DFT results

## CoRh3As4P4 [P1]
HSE06 results
computed band gap: 0.61 eV

## ordered WTiS0.5Te3.5 [P3m1]
HSE06 results
computed band gap: 0.00 eV